Crystal; System; Functional; Remark; Result
gaseous BiCl2; name: bismuth dichloride; B2GP-PLYP-D3(BJ)//ωB97X-D3(BJ); not checked against measurements; "IP_vert 8.35 eV; adiabatic ionisation potential (AIP) 8.32 eV; electron affinity at the fixed neutral geometry 1.91 eV; EA_ad 2.39 eV; vertical detachment energy (VDE) of the anion 3.39 eV"
gaseous AlCl(NH3); name: amminechloroaluminium; ωB97M-V//ωB97X-D3(BJ); not checked against measurements; "IP_vert 7.76 eV; adiabatic ionisation potential (AIP) 7.34 eV"
gaseous InFCl; name: chlorofluoroindium; PBE0-D3(BJ)//ωB97X-D3(BJ); not checked against measurements; "IP_vert 9.58 eV; adiabatic ionisation potential (AIP) 8.54 eV; electron affinity at the fixed neutral geometry 2.64 eV; EA_ad 3.15 eV; vertical detachment energy (VDE) of the anion 3.53 eV"
gaseous SiH3(OtBu); name: (tert-butoxy)silane; r2SCAN-D4//ωB97X-D3(BJ); not checked against measurements; "IP_vert 9.62 eV; adiabatic ionisation potential (AIP) 9.18 eV"
gaseous RuO2Cl2; name: dichlorodioxoruthenium; B2GP-PLYP-D3(BJ)//ωB97X-D3(BJ); "not checked against measurements; the double hybrid and the other functionals disagree; spin-contaminated"; IP_vert 11.31 eV
gaseous TaCl3Br2; name: dibromotrichlorotantalum; r2SCAN-D4//ωB97X-D3(BJ); not checked against measurements; "IP_vert 10.09 eV; adiabatic ionization potential with rearrangement of the cation 9.36 eV; electron affinity at the fixed neutral geometry 2.16 eV; EA_ad 2.44 eV; vertical detachment energy (VDE) of the anion 2.64 eV"
gaseous ZnEt; name: ethylzinc; ωB97M-V//ωB97X-D3(BJ); not checked against measurements; "IP_vert 7.05 eV; adiabatic ionisation potential (AIP) 6.98 eV; electron affinity at the fixed neutral geometry 0.70 eV; EA_ad 0.78 eV; vertical detachment energy (VDE) of the anion 0.82 eV"
gaseous BClBr; name: bromochloroboron; PBE0-D3(BJ)//ωB97X-D3(BJ); not checked against measurements; "IP_vert 8.69 eV; electron affinity at the fixed neutral geometry 0.65 eV; EA_ad 1.32 eV; vertical detachment energy (VDE) of the anion 2.20 eV"
gaseous VF5; name: vanadium pentafluoride; r2SCAN-D4//ωB97X-D3(BJ); not checked against measurements; "IP_vert 14.07 eV; adiabatic ionisation potential (AIP) 13.11 eV; electron affinity at the fixed neutral geometry 2.87 eV; EA_ad 3.53 eV; vertical detachment energy (VDE) of the anion 3.90 eV"
gaseous AlCl2(OSiMe3); name: dichloro(trimethylsiloxo)aluminium; r2SCAN-D4//ωB97X-D3(BJ); not checked against measurements; "IP_vert 9.70 eV; adiabatic ionisation potential (AIP) 9.07 eV; EA_ad 1.16 eV; vertical detachment energy (VDE) of the anion 2.57 eV"
gaseous SiI2; name: diiodosilylene; ωB97M-V//ωB97X-D3(BJ); -; "IP_vert 8.96 eV; adiabatic ionisation potential (AIP) 8.76 eV"
gaseous RuCpH(CO)2; name: dicarbonyl(cyclopentadienyl)hydridoruthenium; B2GP-PLYP-D3(BJ)//ωB97X-D3(BJ); not checked against measurements; "IP_vert 8.53 eV; adiabatic ionisation potential (AIP) 7.93 eV"
gaseous SiI(OMe); name: iodo(methoxo)silicon; ωB97M-V//ωB97X-D3(BJ); not checked against measurements; "IP_vert 9.01 eV; adiabatic ionisation potential (AIP) 8.73 eV; electron affinity at the fixed neutral geometry 0.31 eV; EA_ad 0.73 eV; vertical detachment energy (VDE) of the anion 1.13 eV"
gaseous NiCl2(OH2); name: aquadichloronickel; r2SCAN-D4//ωB97X-D3(BJ); not checked against measurements; "IP_vert 9.76 eV; adiabatic ionisation potential (AIP) 9.95 eV; electron affinity at the fixed neutral geometry 1.89 eV; AEA to a weakly bound anionic complex of fragments 2.33 eV; negative-ion vertical detachment energy (ion made up of loosely held fragments) 3.23 eV"
gaseous RuS; name: ruthenium monosulfide; ωB97M-V//ωB97X-D3(BJ); not checked against measurements; "IP_vert 8.37 eV; electron affinity at the fixed neutral geometry 1.63 eV; EA_ad 1.65 eV; vertical detachment energy (VDE) of the anion 1.65 eV"
gaseous TaI4; name: tantalum tetraiodide; ωB97M-V//ωB97X-D3(BJ); "not checked against measurements; unsure, as CCSD(T) disagrees"; IP_vert 6.94 eV